Calculated properties

NaBaNbO₄ (space group P-3m1)
functional: PBE
theoretical band gap: 4.15 eV

MgAuAl (space group F-43m)
functional: r²SCAN
volume: 19.8 Å³ per atom